Simulation summary

orthorhombic RaSmCdPSe2 [#62] / r2SCAN+rVV10 / shear modulus: 23 GPa / E: 59 GPa
KCa7GaSn6Te7O42 [P3] / r2SCAN+rVV10 / shear modulus: 46 GPa / E: 120 GPa
rhombohedral Mg3Ni7B2 [#166] / DFT (r2SCAN) / shear modulus: 71 GPa / E: 183 GPa
monoclinic Cu2TiSi4O12 [#12] / r2SCAN+U+rVV10 / shear modulus: 28 GPa / E: 73 GPa
MgPt3ZnB [P213] / DFT (r2SCAN) / shear modulus: 44 GPa / E: 122 GPa
hexagonal MoSi2N4 [#194] / DFT (r2SCAN) / shear modulus: 80 GPa / E: 193 GPa
hexagonal Cu3Ga [#194] / r2SCAN+rVV10 / shear modulus: 54 GPa / E: 146 GPa
orthorhombic WMo2Ni3Pd3 [#57] / DFT (r2SCAN) / shear modulus: 78 GPa / E: 213 GPa